r2SCAN on r2SCAN+rVV10 geometries gives a surface Mo atom (bonded to 10 Mo, and to F of the adsorbate; level with the adsorbate-free surface's top heavy atom; one of 9 alike) beside reacted MoF6 (split into F4Mo (on Mo) and 2 × F (on Mo)) on clean Mo(110) (surface concentration Γ = 0.89 nm⁻²) (remark: other products may be lower) a Bader charge of Mo (ground state) of 0.15 e, a Bader charge of Mo (with the core hole, counting its charge) of -0.26 e and a range of the initial-state Mo 3d5/2 shifts over the like atoms (highest less lowest) of 0.31 eV.

TASK on r2SCAN+rVV10 geometries predicts that a shorted thin-film capacitor of wurtzite-structured Al₀.₆₇Sc₀.₃₃N(0001) with Rh-terminated RhAl(001) as top and bottom electrodes (film thickness: 8 cation planes, alloy order: zigzag minority-cation chains, electrodes: CsCl-type RhAl strained to the film, interfaces: abrupt, single domain) (remark: not checked against measurements; the electrode is strained by up to 5.3%) has an out-of-plane electric field in the film (negative if it opposes the polarization) of -5.9 MV/cm.

r2SCAN+rVV10 gives a free-standing (111) film of 5 cation layers cut from monoclinic (P21/c) HfO2 (with 1 H2O taken up on each face per 49 Å² cell) (remark: not checked against measurements) a change from the bulk in the spacing between cation layers 1 and 2 (counted from the surface, mean of both faces) of 0.2 % and a change from the bulk in the spacing between cation layers 2 and 3 (counted from the surface, mean of both faces) of 0.3 %.

ωB97M-V//ωB97X-D3(BJ) predicts that the reaction CaS⁺(g) → Ca(g) + S⁺(g) (remark: not checked against measurements) has a dissociation energy at 0 K of 7.06 eV.

HSE06 gives Au replacing Si in beta-trisilicon tetranitride [P6₃/m, No. 176] (remark: spin-orbit coupling matters here, and is left out; less sure for a partly filled d or f shell; the host's gap may be too narrow) a transition level above valence band (-2/-3) of 3.35 eV and a transition level below conduction band (-2/-3) of 2.41 eV.

r2SCAN gives 3C-SiC (F-43m) with Ge on 1.56% of the C sites (7.6×10²⁰ cm⁻³) (periodic array of neutral dopants, at the undoped r2SCAN lattice, no spin-orbit coupling) (remark: not checked against measurements; the valence band edge is ill-defined) a shift on doping of the lowest level into which the valence band edge splits of -0.166 eV, a spectral weight of the lowest level into which the valence band edge splits of 66 %, a shift on doping of the second-lowest level into which the valence band edge splits of 0.482 eV and a spectral weight of the second-lowest level into which the valence band edge splits of 31 %.

r2SCAN-D4/SMD//B3LYP-D4 predicts that the aqueous cleavage of the Hf-O bond of Hf(OH)3-OZr(OH)3 (a cluster model of doped or mixed HfO2) by F⁻ (extra explicit waters: 3, etchant: 1 M, path: new group binds to the metal first) (remark: this method missed its lab check; includes the metal's uptake of water; the metal may hold too few waters; forms with a further bridge, which can be much lower, were left out) has a Gibbs energy of the reactant complex relative to the separated reactants (25 °C) of -35.1 kJ/mol, a Gibbs energy of the first transition state relative to the separated reactants (Hf-F forms, 25 °C) of -19.9 kJ/mol, a Gibbs energy of the first intermediate relative to the separated reactants (with the bond whole and a new group other than water on the metal, 25 °C) of -94.9 kJ/mol, a Gibbs energy of the second transition state relative to the separated reactants (2 H transfers, 25 °C) of -63.8 kJ/mol, a Gibbs energy of the second intermediate relative to the separated reactants (with the bond whole and a new group other than water on the metal, 25 °C) of -91.5 kJ/mol and a Gibbs energy of the third transition state relative to the separated reactants (Hf-O breaks, 25 °C) of -38.0 kJ/mol.

r2SCAN+rVV10 gives interstitial Si in cristobalite-like GeSe2 [I-42d] a distance from the Si atom to its nearest neighbour, Se (charge +2) of 2.54 Å, a distance from the Si atom to its nearest neighbour, Se (charge +1) of 2.24 Å, a distance from the Si atom to its nearest neighbour, Se (charge 0) of 2.24 Å, a distance from the Si atom to its nearest neighbour, Se (charge -1) of 2.25 Å and a distance from the Si atom to its nearest neighbour, Se (charge -2) of 2.21 Å.